Calculations on interstitial C near the interface of SiO2 on 4H-SiC(1-100) (1.0 Å into the amorphous SiO2 from interface 2, bonded to 1 C + 1 O at charge +2, bonded to 1 C + 1 O + 1 Si at charge -2) with HSE06 (remark: one site in one model; one charge is only metastable; not converged with the cell's size; this method missed its lab check) yield an E_opt(-2 → -1) above E_V of 4H-SiC of 3.46 eV, a reorganization energy in the final charge state, q = -2 → -1 of 0.60 eV and a mass-weighted displacement ΔQ between charge states -1 and -2 of 1.7 amu^½ Å.